[r2SCAN+SOC] PdTl2 (space group #140), Cd atom occupying a Pd lattice site (Cd_{Pd}), 1 of 8 replaced: energy of substitution = 0.80 eV